Crystal  System  Functional  Remark  Smallest-magnitude principal value of the ¹¹⁹Sn hyperfine tensor [MHz]  Intermediate-magnitude principal value of the ¹¹⁹Sn hyperfine tensor [MHz]  tin-119 hyperfine tensor eigenvalue with the largest absolute value [MHz]
rutile SnO2  N-for-O substitution paired with a N-for-O substitution (NO–NO), charge +2, spin 1, about C1 symmetry, nucleus: Sn with 6 O at 2.04 to 2.07 Å, 4.58 Å from the atom with the most spin  HSE06  the isotropic part lacks core polarization  13.2  13.7  14.9